Relaxed structures from a DFT study of the gas-phase oxidative addition Ni(PF3)3 + CH4 → NiH(CH3)(PF3)3

They can include metastable forms and fragments. Learned potentials proposed many of the starting structures.

A free molecule (1 C, 9 F, 4 H, 1 Ni and 3 P atoms, singlet), relaxed in ωB97X-D3(BJ):
18
pbc="F F F"
Ni -0.046 0.141 0.267
C 0.265 -0.784 -1.47
H 0.546 -1.831 -1.285
H -0.642 -0.783 -2.093
H 1.079 -0.31 -2.038
F -0.88 3.216 -0.006
P -0.496 1.903 -0.756
F -1.68 1.871 -1.775
F 0.597 2.495 -1.703
F 2.722 1.082 1.427
P 1.874 -0.163 1.016
F 2.029 -0.988 2.332
F 2.956 -0.897 0.162
F -2.987 -0.472 1.193
P -1.589 -1.106 0.901
F -1.407 -1.883 2.243
F -2.066 -2.3 0.014
H -0.273 0.809 1.571
